Calculated properties

compound, symmetry, theory, r²SCAN bandgap excluding SOC [eV], measured
strontium bismuth gallium oxide Sr6Bi2Ga12O27, "R3, no. 146", r²SCAN, 3.62, -
Ba2HgTeO6, C2/m, r²SCAN, 1.35, -
Sr4Ta2O9, Pbcn, r²SCAN, 4.68, Sr4Ta2O9 (cubic): band gap 4.81 eV (powder)
francium lead oxide Fr2PbO3, "Cmcm, no. 63", r²SCAN, 1.82, -
glaserite-type Tl2MoO4, "P-3m1, no. 164", r²SCAN, 3.43, -
Ag2SnGeBr6, "R3, no. 146", r²SCAN, 2.52, -
C8H7ClFNO, Cc, r²SCAN, 3.84, -
thallium lanthanum oxide Tl3LaO6, "P21/m, no. 11", r²SCAN, 0.57, -